First-principles data

- Ca3Ni8In4 [P63mc]: r²SCAN ħω_p (intraband, unscreened) 2.39 eV, minimum Drude plasma frequency over polarization directions 1.79 eV, −ε′/ε″ (633 nm) 0.48, opaque-surface solar absorptance α_sol 36 %, visible light transmittance of a 10 nm film 29 %, mean ε2 over 800–2500 nm (interband only, no Drude term) 43
- Sr2PtRhN2 [Pmmm]: r²SCAN ħω_p (intraband, unscreened) 5.02 eV, minimum Drude plasma frequency over polarization directions 1.15 eV, position of the lowest plasmon resonance 11.45 eV, −ε′/ε″ (633 nm) 0.08, opaque-surface solar absorptance α_sol 46 %, visible light transmittance of a 10 nm film 61 %
- La3Mg2Ag4 [C2/m]: r²SCAN ħω_p (intraband, unscreened) 3.09 eV, minimum Drude plasma frequency over polarization directions 2.64 eV, position of the lowest plasmon resonance 10.53 eV, −ε′/ε″ (633 nm) 0.88, opaque-surface solar absorptance α_sol 33 %, visible light transmittance of a 10 nm film 37 %
- Y5Ir4Zn [P4/mmm]: r²SCAN ħω_p (intraband, unscreened) 3.69 eV, minimum Drude plasma frequency over polarization directions 2.96 eV, position of the lowest plasmon resonance 11.24 eV, −ε′/ε″ (633 nm) 0.86, opaque-surface solar absorptance α_sol 37 %, visible light transmittance of a 10 nm film 44 %
- Ni2SiP [Pmmn]: r²SCAN ħω_p (intraband, unscreened) 5.90 eV, minimum Drude plasma frequency over polarization directions 5.39 eV, position of the lowest plasmon resonance 20.36 eV, −ε′/ε″ (633 nm) 0.26, opaque-surface solar absorptance α_sol 37 %, visible light transmittance of a 10 nm film 32 %
- Hf6RuIn2 [P-62m]: r²SCAN ħω_p (intraband, unscreened) 3.21 eV, minimum Drude plasma frequency over polarization directions 2.01 eV, position of the lowest plasmon resonance 15.09 eV, opaque-surface solar absorptance α_sol 46 %, visible light transmittance of a 10 nm film 28 %, spectral extent of optical hyperbolicity 0.00 eV
- LaPtAgSn2 [P4/nmm]: r²SCAN ħω_p (intraband, unscreened) 4.71 eV, minimum Drude plasma frequency over polarization directions 3.73 eV, position of the lowest plasmon resonance 12.43 eV, opaque-surface solar absorptance α_sol 45 %, visible light transmittance of a 10 nm film 29 %, spectral extent of optical hyperbolicity 0.00 eV
- YAu3Zn2 [P63/mmc]: r²SCAN ħω_p (intraband, unscreened) 5.57 eV, position of the lowest plasmon resonance 11.79 eV, −ε′/ε″ (633 nm) 0.78, opaque-surface solar absorptance α_sol 30 %, visible light transmittance of a 10 nm film 30 %, spectral extent of optical hyperbolicity 0.00 eV